DFT results

We ran HSE06 on a Si dangling bond backed by two O and one Si near the SiO$_{2}$/Si(110) interface (1.4 Å into the amorphous SiO2 from interface 1, total charge -1, reaction: Si-H → H in one of that atom's back bonds) (remark: one path at one site in one model; the bonds that change differ from those named; this method missed its lab check) and found that its energy of the transition state relative to the neutral passivated site alone and an electron at the conduction edge of Si is 2.93 eV.